Co2VSi6 (P-3m1); DFT-PBEsol (remark: doubtful: it includes the strain energy of another functional's geometry); heat of formation -0.38 eV atom⁻¹
FeNbO4 (Cmmm); DFT-PBE (remark: not the ground state; doubtful); average DOS within approximately ±0.2 eV of the Fermi level 0.161 states/eV per atom; spin polarization near EF -32.27 %
KLi2AuO2 (I4mm), ε_[110] = +0.5%, uniaxial; SevenNet-0 (machine-learned potential); volume 15.2 Å³ per atom
Ca3ZnF8 (Cmmm), ε_biax = -3.6% in the (100) plane, all other strains zero; PBE+U (remark: doubtful); mh* (harmonic average over directions) 5.186 mₑ
ThFe2 (Fd-3m), pressure: 6 GPa; DFT (LDA); net magnetic moment μ 0.92 μ_B/atom
CdMgF4 (Cmmm); GW (G₀W₀@PBE); computed band gap 7.63 eV
KHgCl3 (Pm-3m); DFT-PBE; heat of formation -1.11 eV atom⁻¹ [observed: KHgCl3 (phase not stated): formation enthalpy -671.1 kJ/mol]
Pb6Sn2Se3Te5 (Amm2), +0.5% isotropic strain within the (001) plane; PET-OMat-S (machine-learned potential); ΔE vs. the undeformed cell 0.532 meV per atom; average of the two in-plane principal stresses (tension taken as positive) 0.513 GPa